Computed values

a single copper adatom on Ru(0001) whose surface layer is a quarter Sn was studied in transition-state theory on r2SCAN+rVV10 with PBEsol's prefactor (remark: not checked against measurements; the slab's magnetism may be an artefact; the added element's arrangement is assumed), where its hopping rate per path in the easiest direction at 25 °C equals 360 s⁻¹, its hopping rate per path in the easiest direction at 100 °C equals 33000 s⁻¹, its hopping rate per path in the easiest direction at 250 °C equals 5.7e+06 s⁻¹ and its hopping rate per path in the easiest direction at 400 °C equals 1e+08 s⁻¹.

Within RPBE//r2SCAN+rVV10, a full inhibitor layer of aniline (bound by aniline → C6H6N* + H*) on bare NiSi(010), in the setting Pnma, whose b is the shortest axis (1.13 nm² cell, 2.7 molecules per nm²) (remark: r2SCAN+rVV10 missed its lab check on layers' densities and losses; the slab has a lower form) is found to have a mean energy of reaction per molecule of 0.07 eV and a reaction energy for re-adsorption of the most weakly bound molecule of 0.88 eV.

N on O's site in amorphous InGaZnO4 (at an O site originally bonded to Ga at 1.84 Å, Zn at 1.96 Å, In at 2.19 Å, Fermi level at the conduction band minimum, against ½N2 and ½O2) was studied in r2SCAN meta-GGA (remark: a learned potential made the glass; not checked against measurements, and a related check on crystals missed; a single hole may be bound too weakly; one site in one model), where its E_form, charge state 0 equals 4.36 eV.

The reaction O-H* + Ru(tmm)(CO)3 → O-Ru(CO)3(tmm·H)* (Ru(tmm)(CO)3 = tricarbonyl(trimethylenemethane)ruthenium) at a full inhibitor layer of bis(dimethylamino)dimethylsilane (bound by SiMe2(NMe2)2 + H* → SiC4H12N* + C2H7N; 1.8 per nm²) on amorphous Al2O3 with 7.2 OH per nm² (1.11 nm² cell, gas at 10 Pa) was studied in transition-state theory on r2SCAN+rVV10 (remark: not checked against measurements; an unconfirmed saddle; one patch of a glass that a learned potential made; the product can fall back, so it assumes a further step that takes 1 s; the slab has a lower form; with estimated vibrations), where its common logarithm of the net per-site reaction rate in s⁻¹ at 150 °C, competition from other reactions ignored equals -22.4, its common logarithm of the net per-site reaction rate in s⁻¹ at 250 °C, competition from other reactions ignored equals -20.8 and its common logarithm of the net per-site reaction rate in s⁻¹ at 350 °C, competition from other reactions ignored equals -19.7.

Within r2SCAN meta-GGA, P42/nmc-phase Hf0.5Zr0.5O2 with 12.5% W cation substitution compensated by vacancies on 6.25% of the cation sites (cell and ions relaxed to zero stress, single Zr14Hf12W4O64 SQS cell) (remark: not checked against measurements; the tetragonal cell is distorted, and is tetragonal only on average) is found to have an average high-frequency dielectric constant ε_∞ of 4.96.

Within r2SCAN-D4//PBE0-D3(BJ), the gas-phase reaction WF4(OH)2 → WF3(OH)2 + F is found to have a bond dissociation enthalpy (BDE) at 298 K of 486.8 kJ/mol.

the product complex of the gas-phase ligand exchange Rh(CH2CHCH2)3 + SiH3N(CH3)2 → Rh(CH2CHCH2)2(N(CH3)2) + SiH3CH2CHCH2 (2S+1 = 1) was studied in PBE0-D3(BJ)//ωB97X-D3(BJ) (remark: not checked against measurements), where its ΔH_298 with respect to the isolated reactants equals 84.0 kJ/mol.

the oxidation of the Si-Si linkage in SiH2(OH)-SiH2F (a molecular model of silicon) in aqueous media with H2O2 as the oxidant (3 extra explicit H2O, [etchant] = 1 M, multistep oxidation pathway) was studied in ωB97M-V/SMD//B3LYP-D4 (remark: this method missed its lab check), where its free energy of activation ΔG_act (25 °C, max. rise from reactants or any prior minimum) equals 68.0 kJ/mol, its log₁₀(k_TST/s⁻¹) per bond (25 °C, [etchant] = 1 M) equals 0.9 and its log10 of the dilute-limit bimolecular TST rate constant per bond in M⁻¹ s⁻¹ at 25 °C equals 0.9.